a parallel-oriented WS$_{2}$ bilayer during a lateral shift of its top layer from AbA BcB to AbA CaC stacking (under a normal load of 8 GPa, stacking sequence read from the bottom, uppercase = anion) was studied in optB86b-vdW (remark: not checked against measurements; this method probably binds layers somewhat too strongly), where its activation energy for interlayer sliding equals 58.22 meV per unit cell and its interlayer sliding barrier per unit area equals 6.697 meV/Å².
Within r²SCAN+rVV10, a bilayer of GaSe-type Ga2SeTe (Se-Ga-Ga-Te from the bottom) sliding from AbbA BaaB to AbbA CbbC stacking (sites lettered from the bottom, anions in capitals) (remark: not checked against measurements) is found to have a barrier to interlayer sliding starting from AbbA CbbC stacking of 14.84 meV per unit cell.
WSSe bilayer sliding from AbA BcB to AbA CaC stacking, lower layer S-W-Se and upper layer Se-W-S from the bottom (under a normal load of 8 GPa, stacking sequence read from the bottom, uppercase = anion) was studied in rev-vdW-DF2 (remark: not checked against measurements; sensitive to the choice of valence shells), where its activation energy for interlayer sliding equals 60.59 meV per unit cell, its interlayer sliding barrier per unit area equals 6.692 meV/Å² and its interlayer shear strength equals 1795 MPa.
Within optB86b-vdW, an antiparallel HfS$_{2}$ bilayer undergoing an interlayer translation from the AbC AcB to the AbC BaC registry (under a normal load of 1 GPa, stacking sequence read from the bottom, uppercase = anion) (remark: not checked against measurements; this method probably binds layers somewhat too strongly) is found to have an activation energy for interlayer sliding of 17.14 meV per unit cell and an interlayer sliding barrier per unit area of 1.517 meV/Å².